Task: estimate the ωB97M-V/C-PCM//B3LYP-D4 result for HF-mediated Si–N bond cleavage in the SiF3-N(SiH3)2 cluster model of SiN_x in water (6 additional explicit H₂O, etchant at 1 mol L⁻¹, alternative pathway (associative) rather than the lowest found) (remark: this method missed its lab check; rough, as a constrained structure stands in for a saddle; ωB97M-V's Si-N barriers are far below those from measured etch rates).
Answer: Gibbs energy barrier at 25 °C (largest rise from the reactants or any minimum reached first) 36.0 kJ/mol

Q: What does r2SCAN-D4/SMD//B3LYP-D4 give for the reaction of the OH⁻ anion with SiF3–OSi(OH)3 (model compound for SiO2) that cleaves the Si–O linkage in water (second alternative to the lowest reaction path found, via an associative mechanism, 4 extra explicit waters, c(etchant) = 1 mol/L) (remark: this method missed its lab check)?
A: The Gibbs energy barrier at 25 °C (largest rise from the reactants or any minimum reached first) is 54.9 kJ/mol.

Task: estimate the LC-ωPBE-D3(BJ)/SMD//B3LYP-D4 result for Ge–Ge bond cleavage in GeH(GeH3)2-GeH3 (Ge cluster model) by H2O, assisted by NH3, in aqueous solution (direct reaction in 1 M etchant without forming an adduct, 3 extra explicit solvent waters) (remark: this method missed its lab check; ωB97M-V's barriers for Ge and SiGe are far above those from measured etch rates).
Answer: Gibbs energy barrier at 25 °C (largest rise from the reactants or any minimum reached first) 147.9 kJ/mol and log10 of the Eyring rate per bond in s⁻¹ (25 °C, 1 mol/L of etchant) -13.1

Task: estimate the ωB97M-V/SMD//B3LYP-D4 result for aqueous-phase Si–O bond cleavage by H2O, aided by NH3, in the SiO_xN_y model cluster Si(NH2)(OH)2-OSiH3 (3 additional explicit H₂O, etchant at 1 mol L⁻¹, alternative pathway (associative) rather than the lowest found) (remark: this method missed its lab check).
Answer: Gibbs energy barrier at 25 °C (largest rise from the reactants or any minimum reached first) 65.0 kJ/mol

Task: estimate the ωB97M-V/C-PCM//B3LYP-D4 result for the aqueous SiF3-OSi(OH)3 + H2O2 reaction (Si–O cleaved, etchant O–O bond preserved, SiO2 cluster model) (3 additional explicit water molecules, 1 M etchant, associative mechanism) (remark: this method missed its lab check).
Answer: Gibbs energy barrier at 25 °C (largest rise from the reactants or any minimum reached first) 64.6 kJ/mol and log10 of the Eyring rate per bond in s⁻¹ (25 °C, 1 mol/L of etchant) 1.5

Q: What does ωB97M-V/SMD//B3LYP-D4 give for the wet hydrolysis step breaking the Si–C bond of Si(OH)3–C6H5, a low-k film cluster model with or without prior plasma exposure (3 additional explicit water molecules, pure water, direct pathway without an adduct, not the lowest path found) (remark: this method missed its lab check)?
A: The Gibbs energy barrier at 25 °C (largest rise from the reactants or any minimum reached first) is 168.5 kJ/mol.

Task: estimate the ωB97M-V/SMD//B3LYP-D4 result for the wet chemical oxidation of the Ge-Si bond in SiGe (cluster model GeH(SiH3)(OH)-SiH3) by aqueous H2SO5 (1 mol dm⁻³ preassociated etchant, 3 further water molecules treated explicitly, oxidation in one elementary step) (remark: this method missed its lab check; ωB97M-V's barriers for Ge and SiGe are far above those from measured etch rates).
Answer: Gibbs energy barrier at 25 °C (largest rise from the reactants or any minimum reached first) 80.7 kJ/mol and log10 of the Eyring rate per bond in s⁻¹ (25 °C, 1 mol/L of preassociated etchant) -1.3

Task: estimate the ωB97M-V/C-PCM//B3LYP-D4 result for the hydrolysis of the Ge-Ge bond in Ge(OH)F2-GeH3 (a cluster model of germanium) in aqueous solution (3 additional explicit water molecules, pure water, direct pathway without an adduct, not the lowest path found) (remark: this method missed its lab check; ωB97M-V's barriers for Ge and SiGe are far above those from measured etch rates).
Answer: Gibbs energy barrier at 25 °C (largest rise from the reactants or any minimum reached first) 180.2 kJ/mol